adlayer of CH3O on the Al-terminated (100) surface of RuAl, simulation cell of 1.07 nm² in the surface plane by rev-vdW-DF2 => work function Φ at 7.4 nm⁻² 3.40 eV, layer-averaged Bader charge of the adsorbates at a surface density of 7.4 nm⁻² -0.89 e, work function Φ at 8.4 nm⁻² 3.35 eV, layer-averaged Bader charge of the adsorbates at a surface density of 8.4 nm⁻² -0.88 e, work function Φ at 11.2 nm⁻² 3.55 eV, layer-averaged Bader charge of the adsorbates at a surface density of 11.2 nm⁻² -0.85 e
trimolybdenum silicide (space group Pm-3n, no. 223), free-standing (110) slab, 0.78 nm thick,, 9 atomic planes thick, silicon outermost on each side by DFT-r2SCAN (remark: this method missed its lab check on elements' work functions) => electron work function 4.57 eV
titanium nitride (space group Fm-3m, no. 225), free-standing (100) slab, 0.85 nm thick,, 4-layer slab by PBEsol on rescaled r²SCAN geometries (remark: this method missed its lab check on elements' work functions) => electron work function 2.83 eV
single-atom Ag on a suspended graphene sheet with a 4O-substituted divacancy rim, adsorption site, 70-atom periodic sheet by r²SCAN+rVV10 => electron work function at the surface on the atom's side 4.27 eV
adsorbed SiCl on the (110) surface of tungsten, simulation cell of 1.14 nm² in the surface plane by rev-vdW-DF2 => work function Φ at 7.0 nm⁻² 5.43 eV, layer-averaged Bader charge of the adsorbates at a surface density of 7.0 nm⁻² -0.17 e, work function Φ at 8.8 nm⁻² 5.18 eV, layer-averaged Bader charge of the adsorbates at a surface density of 8.8 nm⁻² -0.13 e, work function Φ at 10.5 nm⁻² 4.94 eV, layer-averaged Bader charge of the adsorbates at a surface density of 10.5 nm⁻² -0.10 e
iron film strained to the in-plane lattice constant of bare ZrN(100), θ = 1 ML by r²SCAN+rVV10 => E_vac − EF 3.91 eV, closest film–substrate contact to N, first film layer 1.94 angstrom, first-layer Bader charge per atom -0.01 e, abs(μ_spin) per atom (Hirshfeld, top layer) 3.38 Bohr magnetons, d-band center (εd) of the topmost layer relative to EF -1.55 eV
gold film strained to the in-plane lattice constant of bare TiC(100), 2 ML film by r²SCAN+rVV10 => E_vac − EF 4.70 eV, closest film–substrate contact to C, first film layer 2.13 angstrom, first-layer Bader charge per atom -0.07 e, abs(μ_spin) per atom (Hirshfeld, top layer) 0.00 Bohr magnetons, d-band center (εd) of the topmost layer relative to EF -3.54 eV
an adlayer of Cp on Rh(111), 1.57 nm² cell by rev-vdW-DF2 => work function Φ at 0.6 nm⁻² 4.83 eV, layer-averaged Bader charge of the adsorbates at a surface density of 0.6 nm⁻² -0.11 e, work function Φ at 1.3 nm⁻² 4.38 eV, layer-averaged Bader charge of the adsorbates at a surface density of 1.3 nm⁻² -0.16 e, work function Φ at 1.9 nm⁻² 4.02 eV, layer-averaged Bader charge of the adsorbates at a surface density of 1.9 nm⁻² -0.20 e
surface-bound NH2 on the mixed Hf/N-terminated (100) plane of HfN, simulation cell of 1.03 nm² in the surface plane by rev-vdW-DF2 (remark: the program warned about an electronic state) => work function Φ at 11.7 nm⁻² 2.65 eV, layer-averaged Bader charge of the adsorbates at a surface density of 11.7 nm⁻² -0.59 e
Al-terminated γ-TiAl(110) bearing a NH adlayer, simulation cell of 1.37 nm² in the surface plane by rev-vdW-DF2 (remark: the surface itself rearranges) => work function Φ at 13.1 nm⁻² 2.94 eV, work function Φ at 17.5 nm⁻² 3.98 eV, layer-averaged Bader charge of the adsorbates at a surface density of 17.5 nm⁻² -1.47 e
an adlayer of atomic O on Ni(111), 0.85 nm² cell by rev-vdW-DF2 => work function Φ at 9.4 nm⁻² 6.56 eV, layer-averaged Bader charge of the adsorbates at a surface density of 9.4 nm⁻² -0.78 e, work function Φ at 10.6 nm⁻² 6.71 eV, layer-averaged Bader charge of the adsorbates at a surface density of 10.6 nm⁻² -0.76 e, work function Φ at 11.8 nm⁻² 6.83 eV, layer-averaged Bader charge of the adsorbates at a surface density of 11.8 nm⁻² -0.74 e
surface-bound NO on the mixed Co/Si-terminated (100) plane of CoSi, simulation cell of 1.17 nm² in the surface plane by rev-vdW-DF2 => work function Φ at 0.9 nm⁻² 4.81 eV, layer-averaged Bader charge of the adsorbates at a surface density of 0.9 nm⁻² -0.29 e, work function Φ at 3.4 nm⁻² 4.81 eV, layer-averaged Bader charge of the adsorbates at a surface density of 3.4 nm⁻² -0.29 e, work function Φ at 5.1 nm⁻² 4.72 eV, layer-averaged Bader charge of the adsorbates at a surface density of 5.1 nm⁻² -0.29 e
one Nb atom on a free-standing 1H-TaS2 sheet with an isolated Ta vacancy, adsorption site, 47-atom periodic sheet by rev-vdW-DF2 => electron work function at the surface on the atom's side 6.12 eV
CHC adsorbate layer on the mixed Ni–Si termination of NiSi(010) (axis convention b < a < c), simulation cell of 1.16 nm² in the surface plane by rev-vdW-DF2 => work function Φ at 0.9 nm⁻² 4.82 eV, layer-averaged Bader charge of the adsorbates at a surface density of 0.9 nm⁻² -2.01 e
initially clean Pt(111) after adsorption of 3.7 H atoms per nm², lateral cell area of 0.80 nm² by rev-vdW-DF2//r²SCAN+rVV10 (remark: r2SCAN+rVV10 missed its lab check on level shifts; r2SCAN+rVV10's magnetism here may be an artefact) => E_vac − EF 5.75 eV, work function change relative to the unmodified surface -0.17 eV
tetragonal MoSi2(112) slab with Si termination and a N(CH3)2 adsorbate layer, simulation cell of 1.24 nm² in the surface plane by rev-vdW-DF2 => work function Φ at 3.2 nm⁻² 3.81 eV, layer-averaged Bader charge of the adsorbates at a surface density of 3.2 nm⁻² -0.74 e, work function Φ at 4.0 nm⁻² 3.76 eV, layer-averaged Bader charge of the adsorbates at a surface density of 4.0 nm⁻² -0.75 e, work function Φ at 4.8 nm⁻² 3.73 eV, layer-averaged Bader charge of the adsorbates at a surface density of 4.8 nm⁻² -0.74 e
an adlayer of Cp on Ni-terminated δ-Ni2Si(100) (axes b < a < c), 1.05 nm² cell by rev-vdW-DF2 => work function Φ at 3.8 nm⁻² 4.08 eV, layer-averaged Bader charge of the adsorbates at a surface density of 3.8 nm⁻² -0.40 e
iridium (space group Fm-3m, no. 225), free-standing (100) slab, 0.77 nm thick,, 4-layer slab by DFT-r2SCAN (remark: this method missed its lab check on elements' work functions) => electron work function 5.68 eV
bare Ru(0001), inhibitor layer of butyl(dimethylamino)dimethylsilane (bound by SiMe2(nBu)(NMe2) → SiC8H20N* + ½ H2), 1.57 nm² cell, 0.6 molecules per nm² by r²SCAN+rVV10 => work function φ 4.05 eV
Cu(111) (clean surface), inhibitor layer of 2,2,6,6-tetramethyl-3,5-heptanedione (enol) (bound by Hthd → C11H19O2* + ½ H2), 0.7 molecules per nm² in a 1.48 nm² surface cell by r²SCAN+rVV10 => work function φ 3.80 eV
one Bi adatom on unsupported graphene with a hexagonal hexavacancy, one whole carbon ring taken out, adsorption site, 66-atom periodic sheet by r²SCAN+rVV10 => electron work function at the surface on the atom's side 4.41 eV
initially clean Mo(110) after adsorption of 4.8 N atoms per nm², lateral cell area of 0.84 nm² by r²SCAN+rVV10 (remark: this method missed its lab check on level shifts) => E_vac − EF 4.92 eV, work function change relative to the unmodified surface 0.26 eV
an adlayer of SiH3 on Si-terminated MnP-type RhSi(011) (axes b < a < c), 1.58 nm² cell by rev-vdW-DF2 => work function Φ at 6.3 nm⁻² 4.62 eV, layer-averaged Bader charge of the adsorbates at a surface density of 6.3 nm⁻² 0.08 e, work function Φ at 7.6 nm⁻² 4.94 eV, layer-averaged Bader charge of the adsorbates at a surface density of 7.6 nm⁻² 0.10 e, work function Φ at 10.1 nm⁻² 4.79 eV, layer-averaged Bader charge of the adsorbates at a surface density of 10.1 nm⁻² 0.15 e
one Ag atom on free-standing monolayer 1T-TiS2 with one S vacancy in the upper face, where it lands from above, in a periodic sheet of 47 atoms by r²SCAN+rVV10 => electron work function at the surface on the atom's side 5.46 eV